{"compound": "CsAg2RhF6", "space_group": "R-3", "system": "ε_[11-20] = -0.8%, uniaxial", "method": "r2SCAN+rVV10+SOC", "energy relative to the unstrained cell [meV/atom]": 0.081, "uniaxial stress, positive in tension [GPa]": -0.202}
{"compound": "tetragonal HfO2", "system": "ε_biax = -1.2% in the (100) plane", "method": "DFT-PBEsol", "energy relative to the unstrained cell [meV/atom]": 3.096, "mean in-plane stress, positive in tension [GPa]": -3.889}
{"compound": "RbNaS", "space_group": "P4/nmm", "system": "ε_[001] = -1%, uniaxial", "method": "DFT-PBEsol", "energy relative to the unstrained cell [meV/atom]": 0.240, "uniaxial stress, positive in tension [GPa]": -0.245}
{"compound": "CdSiP2", "space_group": "I-42d", "system": "+1.5% uniaxial strain along [100]", "method": "r2SCAN+D3(BJ)", "energy relative to the unstrained cell [meV/atom]": 1.225, "uniaxial stress, positive in tension [GPa]": 1.266}
{"compound": "metacinnabar (HgS)", "system": "ε_biax = +2% in the (001) plane", "method": "DFT-PBEsol", "energy relative to the unstrained cell [meV/atom]": 2.433, "mean in-plane stress, positive in tension [GPa]": 0.793}
{"compound": "AgAuS", "space_group": "P2_1/m", "system": "ε_biax = +1% in the (100) plane", "method": "r2SCAN+D3(BJ)", "energy relative to the unstrained cell [meV/atom]": 0.876, "mean in-plane stress, positive in tension [GPa]": 0.623}
{"compound": "LaBi2O4Br", "space_group": "P4/mmm", "system": "ε_[100] = +0.8%, uniaxial", "method": "DFT-PBEsol", "energy relative to the unstrained cell [meV/atom]": 0.418, "uniaxial stress, positive in tension [GPa]": 0.931}
{"compound": "K2NaIrH6", "space_group": "Fm-3m", "system": "+1.6% biaxial strain in the (110) plane, other dimensions held", "method": "DFT (LDA)", "energy relative to the unstrained cell [meV/atom]": 1.409, "mean in-plane stress, positive in tension [GPa]": 1.321}